First-principles data

Formula & Case & Functional & Remark & S at carrier concentration 1e+18 cm⁻³ and T = 900 K [μV K⁻¹] & S at carrier concentration 1e+19 cm⁻³ and T = 900 K [μV K⁻¹] \\
\hline
orthorhombic AgInSe$_{2}$ & n-type carriers & r²SCAN + SOC & The undoped crystal's own electrons and holes change the coefficient by 10 μV/K or more up to 10¹⁸ per cm³ at 900 K, and the second set's often at heavier doping and lower temperature too. Those values hang on the gap, and on giving electrons and holes the same relaxation time. r2SCAN usually makes a gap too narrow. HSE06 gives these bands a gap of 0.99 eV & -249 & -155 \\